orthorhombic Ni$_{6}$Co$_{2}$Cu$_{3}$Al (Immm, No. 71) was studied in r2SCAN (remark: doubtful: it includes the strain energy of another functional's geometry), where its ΔH$_{mix}$ relative to Ni$_{6}$Cu$_{5}$Al (Immm) and Ni$_{6}$Co$_{5}$Al (Immm) equals 22.58 meV per atom.